{"compound": "CuLiS3Zr", "space_group": "Cmcm, No. 63", "system": "biaxially strained by +1.5% in the (001) plane", "method": "GGA-PBEsol", "calculated smallest direct gap [eV]": 0.530}
{"compound": "ordered Sn0.5Si0.5O2", "space_group": "Cmmm, No. 65", "system": "+3% (001) biaxial strain, out-of-plane dimension fixed", "method": "GGA-PBEsol", "calculated smallest direct gap [eV]": 1.417}
{"compound": "CuNaSe", "space_group": "P4/nmm, No. 129", "system": "uniaxial strain ε = -1% along [110]", "method": "HSE", "calculated smallest direct gap [eV]": 1.256}
{"compound": "ordered Ge0.75Si0.25", "space_group": "P-6m2, No. 187", "method": "GGA-PBEsol", "remark": "doubtful: the gap is so narrow that the bands may be crossed or inverted", "calculated smallest direct gap [eV]": 0.035}
{"compound": "AlGa5P6", "space_group": "P3m1, No. 156", "system": "biaxially strained by +1% in the (0001) plane", "method": "HSE06@PBE", "calculated smallest direct gap [eV]": 1.958}
{"compound": "Li6NbAsO8", "space_group": "P2", "system": "+3% uniaxial strain along [010], other dimensions held", "method": "vdW-DF-C09", "calculated smallest direct gap [eV]": 2.966}
{"compound": "wurtzite AlN", "space_group": "P63mc", "system": "+2.4% uniaxial strain along [11-20]", "method": "HSE06@PBE", "calculated smallest direct gap [eV]": 5.199, "lab value": "unstrained AlN (wurtzite, P63mc): band gap 6.2 eV (298 K)"}
{"compound": "InGa3PAs3", "space_group": "Pm", "system": "-0.75% uniaxial strain along [010]", "method": "PBE0@PBE", "calculated smallest direct gap [eV]": 1.613}
{"compound": "lithium scandate", "space_group": "P41212, No. 92", "system": "with the lattice vectors of LiAlO2", "method": "GGA-PBE", "calculated smallest direct gap [eV]": 4.510}
{"compound": "IMgPZn", "space_group": "P3m1, No. 156", "system": "at a pressure of 2 GPa", "method": "HSE06@PBE", "calculated smallest direct gap [eV]": 1.831}
{"compound": "vacancy-ordered double perovskite cesium hexachlorotitanate", "method": "WC", "calculated smallest direct gap [eV]": 2.260}
{"compound": "BiO2ScTe", "space_group": "I4mm, No. 107", "method": "GW (G₀W₀@PBE)", "calculated smallest direct gap [eV]": 2.239}